First-principles data

Crystal  Space group  Case  Method  Remark  Self-trapping energy [eV]  Trap level below the conduction band edge [eV]  Structural distortion energy ΔE_dist [eV]  Hopping barrier [eV]
Te2SO7  Pmn21  self-trapped electron  r2SCAN+rVV10  The perfect crystal gains by a distortion that a defect or a carrier set off in another calculation, so it is probably unstable at 0 K, and these numbers are for the undistorted form  1.14  3.04  1.90  0.47